Calculated properties

Crystal, Theory, Remark, Result
Ni3Si(100)/Cu2ZnGeS4(001), r2SCAN+rVV10, this method failed a lab check: work of separation, work of interfacial separation 2.65 J/m²
V3Sb(100)/Au(111), r2SCAN+rVV10, -, work of interfacial separation 2.79 J/m²; shortest interatomic distance across the interface 2.51 Å; work function difference (film minus the substrate) -1.60 eV
"AlB2(0001)/Au(111), coincidence cell 2", r2SCAN+rVV10, -, work of interfacial separation 2.88 J/m²; shortest interatomic distance across the interface 2.44 Å; work function difference (film minus the substrate) -0.636 eV
KBiS2(10-11)/SnO2(100), r2SCAN+rVV10, -, work of interfacial separation 0.619 J/m²; shortest interatomic distance across the interface 2.52 Å; interfacial dipole energy -1.84 eV
Cu(111) on HfC(110) (rock salt structure), r2SCAN+rVV10, -, work of separation (WoS) 3.60 J/m²; Wad (capped at 2γ_metal) 3.60 J/m²; θc 19.4 degrees; equilibrium interface separation deq 1.86 Å
In(101) on an Al-terminated Nb2AlC(0001) (211 MAX structure) substrate, r2SCAN+rVV10, -, work of separation (WoS) 1.80 J/m²; Wad (capped at 2γ_metal) 1.03 J/m²; θc 0 degrees; equilibrium interface separation deq 2.56 Å
Nb6C5(11-1)/SrSb2O6(11-20), r2SCAN+rVV10, this method failed a lab check: work of separation, work of interfacial separation 3.68 J/m²
"Au(100)/Ba2MgWO6(100), coincidence cell 2", r2SCAN+rVV10, this method failed a lab check: work of separation, work of interfacial separation 0.929 J/m²
"LaRh(010)/Cu(111), coincidence cell 2", r2SCAN+rVV10, -, work of interfacial separation 2.17 J/m²; shortest interatomic distance across the interface 2.64 Å; work function difference (film minus the substrate) -2.04 eV
Fm-3m Na2S(110) on C2/m Lu2Si2O7(010), r2SCAN+rVV10, -, work of interfacial separation 1.18 J/m²; shortest interatomic distance across the interface 2.25 Å; interfacial dipole energy 0.182 eV
Te(10-10)/ScF3(100), r2SCAN+rVV10, -, work of interfacial separation 0.313 J/m²; shortest interatomic distance across the interface 2.96 Å; interfacial dipole energy -1.01 eV
Im-3m Li(111) on P6/mmm LaCu2(0001), r2SCAN+rVV10, -, work of interfacial separation 1.96 J/m²; shortest interatomic distance across the interface 2.45 Å; work function difference (film minus the substrate) -1.42 eV
WSe2(0001)/CaSnF6(01-12), r2SCAN+rVV10, -, work of interfacial separation 0.205 J/m²; shortest interatomic distance across the interface 2.97 Å; interfacial dipole energy 0.376 eV
Mg(0001)/Mg2PN3(100), r2SCAN+rVV10, this method failed a lab check: work of separation, work of interfacial separation 1.00 J/m²
WC(10-10)/SrCN2(01-12), r2SCAN+rVV10, this method failed a lab check: work of separation, work of interfacial separation 0.960 J/m²
YGe3(010)/Ru(10-10), r2SCAN+rVV10, -, work of interfacial separation 4.56 J/m²; shortest interatomic distance across the interface 2.47 Å; work function difference (film minus the substrate) -0.273 eV
hexagonal YSi2(10-11)/AlN(11-20), r2SCAN+rVV10, this method failed a lab check: work of separation, work of interfacial separation 1.46 J/m²
InP(110)/Bi2O2Te(103), r2SCAN+rVV10, -, work of interfacial separation 0.619 J/m²; shortest interatomic distance across the interface 2.22 Å; interfacial dipole energy 0.428 eV
Au(111)/hexagonal YSi2(10-11), r2SCAN+rVV10, -, work of interfacial separation 2.10 J/m²; shortest interatomic distance across the interface 2.40 Å; work function difference (film minus the substrate) 1.22 eV
"Pm-3m LiTl(111) on Fm-3m Cu(111), fit 2", r2SCAN+rVV10, -, work of interfacial separation 1.99 J/m²; shortest interatomic distance across the interface 2.49 Å; work function difference (film minus the substrate) -1.77 eV
"TiSi2(010) (Cmcm)/Cu(100), coincidence cell 2", r2SCAN+rVV10, -, work of interfacial separation 3.18 J/m²; shortest interatomic distance across the interface 2.31 Å; work function difference (film minus the substrate) 0.721 eV
"GaP(100)/SrTiO3(100), coincidence cell 2", r2SCAN+rVV10, -, work of interfacial separation 1.39 J/m²; shortest interatomic distance across the interface 1.87 Å; interfacial dipole energy 0.341 eV
"In(101)/Ac(111), coincidence cell 3", r2SCAN+rVV10, -, work of interfacial separation 1.74 J/m²; shortest interatomic distance across the interface 3.31 Å; work function difference (film minus the substrate) 0.903 eV
Th3N4(0001)/ZnSe(111)A, r2SCAN+rVV10, -, work of interfacial separation 1.51 J/m²; shortest interatomic distance across the interface 2.01 Å; interfacial dipole energy -0.887 eV
CeO2(111)/rhombohedral InSe(0001), r2SCAN+rVV10, -, work of interfacial separation 0.440 J/m²; shortest interatomic distance across the interface 3.30 Å; interfacial dipole energy 0.303 eV
P4/mmm FePd(100) on I-42d CuGaS2(110), r2SCAN+rVV10, this method failed a lab check: work of separation, work of interfacial separation 1.80 J/m²
Ag2F(01-11)/FeSi2(110), r2SCAN+rVV10, this method failed a lab check: work of separation, work of interfacial separation 2.07 J/m²
Fm-3m NbC(100) on P63/mmc C(0001), r2SCAN+rVV10, -, work of interfacial separation 0.503 J/m²; shortest interatomic distance across the interface 3.21 Å; work function difference (film minus the substrate) -0.630 eV
body-centered cubic W(110)/CoAsS(010), r2SCAN+rVV10, this method failed a lab check: work of separation, work of interfacial separation 2.86 J/m²
P63/mmc Ta2AlC(0001) on Fm-3m BaO(100), r2SCAN+rVV10, this method failed a lab check: work of separation, work of interfacial separation 1.24 J/m²
Zr2Ni(211)/Pd3Sn(100), r2SCAN+rVV10, -, work of interfacial separation 4.52 J/m²; shortest interatomic distance across the interface 2.53 Å; work function difference (film minus the substrate) -1.31 eV
cubic GaN(100)/ScAlN2(010) [wurtzite (10-10)], r2SCAN+rVV10, -, work of interfacial separation 3.05 J/m²; shortest interatomic distance across the interface 1.78 Å; interfacial dipole energy 2.01 eV